Calculated properties

monoclinic HfO2 [P21/c], Hg on Hf's site, charge -3, spin 1/2, about C1 symmetry, nucleus: Hf with 7 O at 2.06 to 2.21 Å, 3.89 Å from the atom with the most spin by r²SCAN on HSE06 geometries (remark: this charge is never the stable one; the isotropic part lacks core polarization) -> isotropic hyperfine coupling constant of ¹⁷⁷Hf 5.25 MHz, dipolar ¹⁷⁷Hf hyperfine coupling constant T (A∥ = a_iso + 2T) 0.64 MHz
wurtzite ZnO with Na on 8.33% of the cation sites and Ga on 8.33% of the cation sites, stress-free, one quasi-random Zn40Na4Ga4O48 cell, lowest unconstrained path found for polarization reversal in 48 formula units by GGA-PBEsol (remark: not checked against measurements) -> transition-state energy for polarization switching, relative to the initial polar state 47.9 meV per formula unit
α-gallium mononitride, manganese-lithium pair (MnGa–LiGa), charge -1, Cs symmetry, local vibrational mode: the highest of 7, mostly of atoms other than the defect's Li by HSE06 at r²SCAN's lattice (remark: may lie within the host's longitudinal optical band) -> harmonic frequency 769 cm-1
AlNTi2 [P63/mmc, hexagonal], vanadium diffusion via vacancies, Al-site substitutional–vacancy pair, vacancy also on the Al site by r²SCAN -> Bader charge of V in the lowest-energy configuration -0.41 e, m_V, lowest-energy state 1.85 μB, ΔV_rel (ground state) 0.1 Å³, nearest vanadium-titanium separation in the lowest-energy state 2.82 Å, nearest vanadium-aluminum separation in the lowest-energy state 2.93 Å
bare Al(111), ordered monolayer of the phosphonic acid C12H27O3P (R-PO(OH)2 → RPO3H* + ½ H2, R = dodecyl), 4.15 molecules per nm², 2 per cell by optB88-vdW on rev-vdW-DF2 geometries (remark: this kind of calculation missed its lab check; such changes were mostly too negative; noisy by about 0.05 eV; a thicker slab binds a little more weakly) -> work function change upon coating -1.64 eV
silicon (100) surface in the 2×1 reconstruction with one fluorine atom bonded to each dimer atom, Si atom (in C2H8NSi; bonded to 2 H and N, and to F of the surface) of reacted SiH3(NMe2) (split into C2H8FNSi (with F from the slab, with no bond to the surface) and H (on Si)), coverage 0.85 × 10¹⁴ cm⁻² by r²SCAN ΔSCF on r²SCAN+rVV10 geometries (remark: not checked against measurements; other products may be lower) -> core-level Si 2p3/2 binding-energy shift (relative to Si bonded to 3 H and N in gaseous SiH3(NMe2)) 0.63 eV, initial-state part of the Si 2p3/2 shift (relative to Si bonded to 3 H and N in gaseous SiH3(NMe2)) 1.69 eV, final-state (screening) part of the Si 2p3/2 shift (relative to Si bonded to 3 H and N in gaseous SiH3(NMe2)) -1.06 eV
HBr adsorbed on GaAs(110) with one OH on each top Ga and one H on each top As, coverage 0.74 per nm², reacted: split into Br (on Ga) and H (on O), 1 Br-H bond opened by ωB97M-V//r²SCAN+rVV10 (remark: not checked against measurements; the surface is metastable, as it has a lower form; other products may be lower) -> E_ads for reactive adsorption from the gas phase (negative if exothermic) -1.31 eV
Pca21-phase Hf0.5Zr0.5O2 with strontium on 3.12% of its cation sites, 1.56% of its O sites vacant to compensate and a further 1.56% vacant without compensation, unstressed, a single quasi-random Zr16Hf15SrO62 supercell, uniform P reversal in which polar and spacer layers trade places by r²SCAN+rVV10 -> volume per cation site at the transition state 33.79 Å³, computed bandgap (at the transition state) 1.42 eV
reaction AlCpCl2* → AlCl2* + (Cp)* on Al/Cu-terminated η2-CuAl(001) (axes b < c < a) by harmonic transition-state theory on rev-vdW-DF2 (remark: this method missed its lab check on barriers) -> log10 of the rate constant of the forward reaction in s⁻¹ at 200 °C 5.5, log10 of the rate constant of the forward reaction in s⁻¹ at 300 °C 6.8, log10 of the rate constant of the forward reaction in s⁻¹ at 400 °C 7.7, log10 of the site-normalized backward rate constant in s⁻¹ at unit coverages, 300 °C 7.4, log₁₀ of the surface reaction probability per collision from the gas phase at 300 °C 0.0
reaction Ru(MeCp)2* → Ru(MeCp)* + (MeCp)* on Ru(0001) precovered with 7.5 CO per nm², surface cell area 1.59 nm² by harmonic transition-state theory on rev-vdW-DF2 (remark: this method missed its lab check on clean surfaces' barriers; may be too fast, as any rise to the separated fragments isn't counted) -> log10 of the rate constant of the forward reaction in s⁻¹ at 200 °C -2.8, log10 of the rate constant of the forward reaction in s⁻¹ at 300 °C -0.1, log10 of the rate constant of the forward reaction in s⁻¹ at 400 °C 1.8
Al on W's site beside a vacancy of Se in free-standing monolayer 2H-WSe2 by dielectric-dependent range-separated hybrid r²SCAN (remark: such values missed their lab check) -> E(-1/-2) - E_VBM 2.43 eV, E_CBM - E(-1/-2) 0.15 eV, Fermi-level position of the -1/-2 charge-state transition, with the vacuum level as zero -3.34 eV
reaction step from Al(CH3)3Cl* and MoCl4* to Al(CH3)2Cl* and Mo(CH3)Cl4* on the Mo(111) facet by harmonic transition-state theory on r²SCAN+rVV10//rev-vdW-DF2 (remark: the same calculation in rev-vdW-DF2 missed its lab check on barriers; the path may rise further; the barrier may be far too high, as the path may not begin at the reactant's lowest pose; only an estimate, as no saddle converged; further bonds break past the saddle) -> lg(kf/s⁻¹) at 200 °C, site-normalised, unit coverages 5.7, lg(kf/s⁻¹) at 300 °C, site-normalised, unit coverages 6.8, lg(kf/s⁻¹) at 400 °C, site-normalised, unit coverages 7.6, log10 of the site-normalized backward rate constant in s⁻¹ at unit coverages, 300 °C -7.2
OH-terminated α-cristobalite SiO2(101) with 4.9 single Si-OH groups per nm², band of the O-H stretch of OH bonded to Hf (2 modes per cell) at the reacting site before the step O-Hf(NEtMe)(OH)2* + H2O → O-Hf(OH)3* + HNEtMe (earlier: Hf(NEtMe)4 binds at O-H and loses NEtMe as HNEtMe, then H2O replaces the grafted group's NEtMe with OH, releasing HNEtMe (twice)), cell area 1.6 nm² by r²SCAN+rVV10 (remark: such values missed their lab check in r2SCAN+rVV10) -> lowest harmonic normal-mode frequency within the band 3818 cm-1, ν̃_harm of the band's highest-wavenumber component 3852 cm-1, vibrational wavenumber (harmonic, probing field normal to the surface) 3819 cm-1, ν̃_harm for in-plane polarised light 3845 cm-1
bare Ge(100) in the p(2×2) buckled-dimer reconstruction, O atom (in C5O5W; bonded to C; 1.7 Å above the adsorbate-free surface's top heavy atom; one of 4 alike) of reacted W(CO)6 (split into C5O5W (on Ge) and CO (on Ge)), coverage 0.78 × 10¹⁴ cm⁻² by PBEsol ΔSCF on r²SCAN+rVV10 geometries (remark: its lab check passed, but had no case like this; other products may be lower) -> binding energy Eb of the oxygen 1s level with respect to the vacuum level of the surface without adsorbates (calibrated to one measured line) 537.51 eV
Sn_i in a-Si:H ([H] = 10 at.%), for q = 0, averaged over cells with only the lowest-energy site of each counted by r²SCAN (remark: this method missed its lab check; a learned potential made the glass) -> minimum interatomic distance to Sn 2.61 Å
B2H6 on hydroxylated wurtzite ZnO(0001) (5.6 bridging OH/nm²), not dissociated, surface concentration 0.92E14 cm-2 by r²SCAN+rVV10 (remark: the slab has an unscreened polarization field; at best metastable, as a reacted form is lower in r2SCAN+rVV10) -> closest-contact distance between adsorbate H and surface O atoms not bonded to each other 2.22 Å, maximum change in B–H bond length upon adsorption 0.007 Å
amorphous ternary oxide containing gallium and zinc in a mole ratio of 1 to 2, O atom (bonded to 4 Zn; 3.53 Å from the defect) at an O vacancy holding two H (charge 0; as two H on metals; the missing O was bonded to 1 Ga and 3 Zn; nearest metals Ga at 1.7 Å, Zn at 2.2 Å, Zn at 2.4 Å, Zn at 2.5 Å and Zn at 3.3 Å) by LAK on r²SCAN geometries (remark: such values missed their lab check; a learned potential made the glass; includes a lasting rearrangement of the glass) -> ¹⁷O C_Q 2.91 MHz
interstitial hydrogen in amorphous indium aluminum zinc oxide (In:Al:Zn = 3:1:2), sample-averaged by r²SCAN (remark: a learned potential made the glass; the activation energy is too high, to judge by measurements on In-Ga-Zn oxides) -> percolation threshold energy for long-range hopping above the most stable site, charge state +1 1.33 eV
cubic SrTiO3 [Pm-3m], Al on Ti's site by HSE (remark: the host's gap is unsure; not checked against measurements) -> E(+1/-1) - E_VBM 0.62 eV, E_CBM - E(+1/-1) 2.71 eV
C-on-O substitutional defect near the amorphous Al2O3/amorphous InGaZnO4 heterointerface, a-InGaZnO4 side of interface 1, d = 6.9 Å by HSE (remark: one site in one model; one charge is only metastable; the glass itself may hold the carrier; includes a wider rearrangement of the stack; an unsure charge correction; this method missed its lab check) -> thermodynamic transition level ε(+6/+4) relative to the valence band maximum of amorphous InGaZnO4 3.18 eV
bare rutile SnO2(110), ordered monolayer of the sulfonic acid C6H6O3S (R-SO3H → RSO3* + H*, R = phenyl, H* on a surface anion), 4.66 molecules per nm², 2 per cell by r²SCAN+rVV10 on rev-vdW-DF2 geometries (remark: this kind of calculation missed its lab check; sensitive to the slab's thickness; such changes were mostly too negative; not every molecule is bonded to the surface) -> ΔWF upon coating (vacuum-level offset, band bending not included) -2.05 eV
N-doped Pca2₁ HfO2 with N substituting on 3.12% of the anion sublattice and compensating O vacancies on 1.56% of O sites, coherent with the polar phase's (111) plane at -2% biaxial strain, in its own energetically preferred orientation, Hf32O61N2 simulation cell by r²SCAN+rVV10 (remark: not checked against measurements) -> total energy difference with respect to the Pca2_1 ferroelectric film 0.0 meV per formula unit
monoclinic ZrO2 [P21/c], Sr on Zr's site next to Ta on Zr's site, charge -2, spin 1/2, about C1 symmetry by HSE -> integrated spin density summed over all O sites 0.24 electrons, integrated spin density summed over all Sr sites 0.00 electrons, integrated spin density summed over all Ta sites 0.64 electrons, integrated spin density summed over all Zr sites 0.12 electrons
Zn at the coincidence interface of Ru(0001) with N-terminated wurtzite AlN(000-1), one solute atom per 0.76 nm², matched at 4:3 surface cells, rotated by 30°, AlN strained by 0.5% and 0.5% by GGA-PBEsol (remark: the same calculation in r2SCAN missed its lab check; an idealized interface, with no sites tried inside the AlN; includes a transfer of charge that parted faces wouldn't have) -> free-surface minus interface segregation energy per solute atom (Rice-Wang, negative = embrittling), with the solute on the AlN fracture surface -2.10 eV
MgSe4Zn3 [P-43m, cubic], interstitial carbon atom (C(i)), atomically ordered alloy by HSE (remark: a lower state may be missing; this method missed its lab check on levels) -> zero-phonon energy for hole capture at a centre of charge 0 1.37 eV, relaxation energy for hole capture in charge state 0 0.74 eV, vertical emission energy for radiative hole capture by the 0 state 0.63 eV, FWHM at room temperature of the luminescence from hole capture by a centre of charge 0 0.49 eV
AlAs:O (F-43m, N_O = 3.4×10²⁰ cm⁻³, 1.56% of As sites), ordered array of charge-neutral dopants, undoped r2SCAN cell parameters, dopant point group 3m by r²SCAN (remark: not checked against measurements) -> average relative change in lattice parameter for an unconstrained cell -0.238 %, dopant-induced linear strain normalized to dopant density -6.98 Å³, computed ΔEg from dopant-induced strain only -0.011 eV
β-gallia [C2/m, monoclinic], sulfur-nitrogen pair (SO–NO), charge 0, spin 1/2, on the O site with 3 Ga at a mean 1.91 Å and the O site with 3 Ga at a mean 1.87 Å, about C1 symmetry, nucleus: S with 3 Ga at 2.19 to 2.28 Å, part of the defect, 3.21 Å from the atom with the most spin by DD-PBE0 on HSE06 geometries (remark: this charge is never the stable one; the isotropic part lacks core polarization) -> isotropic hyperfine parameter a for ³³S 0.11 MHz, anisotropic ³³S hyperfine parameter b (A∥ = a + 2b) 2.98 MHz
Ti(OiPr)4 adsorbed on bare TiN(111), ending in Ti, not dissociated, surface concentration 0.68E14 cm-2 by vdW-DF2 (remark: the same calculation in r2SCAN+rVV10 missed its lab check; may include a change of the slab's magnetic state; at best metastable, as a reacted form is lower in r2SCAN+rVV10) -> electronic adsorption energy ΔE_ads, exothermic negative -2.95 eV
low-density a-InGaZnO4 (ρ = 5.24 g/cm³), In atom (bonded to 5 O; 3.42 Å from the defect) at interstitial H (charge +1; as a hydroxyl; nearest metals Zn at 2.5 Å, Zn at 2.6 Å, Ga at 3.3 Å, Zn at 3.4 Å and In at 3.4 Å) by HSE06 on r²SCAN geometries (remark: such values missed their lab check, which had only other elements; a learned potential made the glass; includes a lasting rearrangement of the glass) -> ¹¹⁵In C_Q 223 MHz
elementary step CH2CCH* + O* → CHCCH* + OH* on Ir(100) by optB88-vdW//rev-vdW-DF2 (remark: the same calculation in rev-vdW-DF2 missed its lab check) -> reaction barrier referenced to the separately adsorbed reactants 1.01 eV
gaseous Si(OMe)3(acac), name: (acetylacetonato)trimethoxysilane by binary-encounter-Bethe (BEB) theory on Hartree-Fock orbitals with an ωB97M-V threshold (remark: not checked against measurements) -> electron-impact TICS at 70 eV 28.1 Å², electron-impact TICS at 100 eV 28.3 Å², electron-impact TICS at 200 eV 23.4 Å², electron-impact TICS at 500 eV 14.2 Å², electron-impact TICS at 1000 eV 8.72 Å²
AlN(0001), with three F for every four top Al atoms, surface Al atom (bonded to 3 N, and to O of the adsorbate; 1.8 Å below the adsorbate-free surface's top heavy atom; Al-N 1.88 to 1.89 Å, Al-adsorbate O 1.77 Å) beside intact adsorbed acetylacetone (enol), coverage 1.00 per nm² by HSE06 ΔSCF on r²SCAN+rVV10 geometries (remark: its lab check passed, but had no case like this; the slab has an unscreened polarization field; the slab's own field lowers the top's lines by roughly 0.55 eV against the substrate's; a bond of the surface opens) -> Al 2p3/2 binding energy shift relative to the substrate peak 0.01 eV